Computed values

r²SCAN run on beta-Ga₂O₃ (C2/m), Be incorporated on the Ga sublattice adjacent to Hf incorporated on the Ga sublattice (Be_Ga–Hf_Ga), minimum-energy configuration at every charge state (remark: its two charges lie on unlike sites or axes; one charge would lose its carrier to a band; not checked against measurements) finished: ε(0/+) − Ev = -0.08 eV, pressure coefficient of ε(+1/0) − EV = -11 meV/GPa, pressure derivative of the (+1/0) level depth below the conduction-band minimum = 56 meV/GPa
DD-r²SCAN run on wurtzite ZnO, Cu incorporated on the Zn sublattice adjacent to Na incorporated on the Zn sublattice (Cu_Zn–Na_Zn), minimum-energy configuration at every charge state (remark: not checked against measurements) finished: ε(-/0) − Ev = 1.10 eV, pressure coefficient of ε(0/-1) − EV = 0 meV/GPa, pressure derivative of the (0/-1) level depth below the conduction-band minimum = 15 meV/GPa
HSE run on C-type Sc₂O₃, Ni incorporated on the Sc sublattice (Ni_Sc), lattice site of multiplicity 8 and Wyckoff letter a, bonded to 6 O, bond lengths averaging 2.12 Å (remark: less sure for a partly filled d or f shell; the host's gap may be too narrow; this method missed its lab check) finished: ε(0/+) − Ev = 1.23 eV, Ec − ε(0/+) = 4.48 eV, ε(-/0) − Ev = 1.51 eV, Ec − ε(-/0) = 4.21 eV
r²SCAN+rVV10 run on fluorine adatom on a free-standing trigonal-prismatic (2H) WTe₂ monolayer (remark: such values missed their lab check) finished: ε(-/+) − Ev = 0.30 eV, Ec − ε(-/+) = 0.88 eV, vacuum-referenced (+1/-1) charge transition level = -4.58 eV
DD-r²SCAN run on zinc-blende GaAs, Pt in an interstitial position (Ptᵢ), minimum-energy configuration at every charge state finished: ε(0/+) − Ev = 0.24 eV, pressure coefficient of ε(+1/0) − EV = -23 meV/GPa, pressure derivative of the (+1/0) level depth below the conduction-band minimum = 136 meV/GPa
DD-RSH-CAM run on ferroelectric LiNbO3 (R3c), Mn on Li's site (remark: less sure for a partly filled d or f shell; the carriers may be the host's own; a charge may not be stable; a less sure level; this method missed its lab check) finished: ε(2-/0) − Ev = 5.55 eV, Ec − ε(2-/0) = 0.64 eV
DD-RSH-CAM run on ordered Mg₀.₅Zn₀.₅O (Pmc2₁), Au incorporated on the Zn sublattice (Au_Zn), alloy with ordered site occupancies (remark: spin-orbit coupling matters here, and is left out; less sure for a partly filled d or f shell; the host's gap may be too wide; this method missed its lab check) finished: ε(+/2+) − Ev = 1.87 eV, Ec − ε(+/2+) = 3.86 eV, ε(0/+) − Ev = 2.55 eV, Ec − ε(0/+) = 3.18 eV, ε(-/0) − Ev = 3.40 eV, Ec − ε(-/0) = 2.33 eV
DD-r²SCAN run on rutile SnO₂, Pd incorporated on the Sn sublattice (Pd_Sn), minimum-energy configuration at every charge state (remark: not checked against measurements) finished: ε(-/0) − Ev = 3.34 eV, pressure coefficient of ε(0/-1) − EV = 29 meV/GPa, pressure derivative of the (0/-1) level depth below the conduction-band minimum = 25 meV/GPa
DD-r²SCAN run on zinc-blende InP (F4̄3m), Ru incorporated on the In sublattice (Ru_In), overall spin moment 1 μB when the defect charge is 0, 2 μB when it is -1 finished: ε(-/0) − Ev = 1.31 eV, Ec − ε(-/0) = 0.17 eV
r²SCAN run on monoclinic ZrO2 (P21/c), Cl on O's site, on the O site with 3 Zr neighbours at a mean 2.09 Å, net spin 0 μB at charge +1 and 1 μB at charge 0 (remark: this method missed its lab check) finished: ε(0/+) − Ev = 4.05 eV, Ec − ε(0/+) = 0.11 eV
HSE run on Pb₂ZrTiO₆ (R3m), Pd incorporated on the Pb sublattice (Pd_Pb), lattice site of multiplicity 3 and Wyckoff letter a, bonded to 9 O, bond lengths averaging 2.77 Å (remark: a lower state may be missing; less sure for a partly filled d or f shell; a charge may not be stable; the host's gap is unsure) finished: ε(+/2+) − Ev = 0.54 eV, Ec − ε(+/2+) = 3.38 eV, ε(0/+) − Ev = 0.58 eV, Ec − ε(0/+) = 3.34 eV
HSE run on 4H-SiC (P6₃mc), Ge incorporated on the Si sublattice adjacent to S incorporated on the C sublattice (Ge_Si–S_C), at h-C and h-Si lattice sites, total magnetization 0 μB for q = +2 and 1 μB for q = +1 (remark: the pair isn't bound at some charges) finished: ε(+/2+) − Ev = 2.60 eV, Ec − ε(+/2+) = 0.54 eV
dielectric-dependent range-separated hybrid r²SCAN run on adsorbed Pd atom (Pd_ad) on free-standing monolayer 1T-HfSe₂ (remark: depends on the cell's size; such values missed their lab check) finished: ε(+/2+) − Ev = -0.06 eV, Ec − ε(+/2+) = 2.12 eV, vacuum-referenced (+2/+1) charge transition level = -6.56 eV, ε(0/+) − Ev = -0.01 eV, Ec − ε(0/+) = 2.06 eV, vacuum-referenced (+1/0) charge transition level = -6.50 eV
HSEsol run on α-quartz SiO₂ (P3₂21), Al incorporated on the Si sublattice adjacent to H in an interstitial position (Al_Si–Hᵢ), minimum-energy configuration at every charge state (remark: not checked against measurements) finished: ε(0/+) − Ev = 0.18 eV, pressure coefficient of ε(+1/0) − EV = -4 meV/GPa, pressure derivative of the (+1/0) level depth below the conduction-band minimum = 108 meV/GPa
HSE run on adsorbed Sn atom (Sn_ad) on free-standing monolayer 1T-PtSe₂ (remark: such values missed their lab check) finished: ε(0/+) − Ev = 0.62 eV, Ec − ε(0/+) = 1.36 eV, vacuum-referenced (+1/0) charge transition level = -5.51 eV
DD-r²SCAN run on zinc-blende GaP (F4̄3m), O incorporated on the P sublattice adjacent to Zn incorporated on the Ga sublattice (O_P–Zn_Ga), minimum-energy configuration at every charge state (remark: the pair may not be bound; not checked against measurements) finished: ε(2-/0) − Ev = 1.96 eV, pressure coefficient of ε(0/-2) − EV = -5 meV/GPa, pressure derivative of the (0/-2) level depth below the conduction-band minimum = -13 meV/GPa